an O vacancy near the interface of amorphous SiO2 on amorphous InGaZnO4 (model 2), 1.8 Å into the amorphous SiO2 from interface 2, total charge 0, reaction: the O vacancy + H2 → 2 H on its cations by RPBE (remark: one path at one site in one model; not checked against measurements) => activation energy of the forward reaction 1.96 eV, reverse activation energy 1.57 eV, ΔE = E_final − E_initial 0.38 eV
the reaction SiHOC(CH3)(CHC(CH3)(O))* → SiOC(CH3)(CHC(CH3)(O))* + H* on Ru(10-15) by rev-vdW-DF2 (remark: this method missed its lab check; a bond is so stretched that an adsorbate may be little more than its pieces) => forward barrier Ea,fwd, referenced to the adsorbed reactant 0.17 eV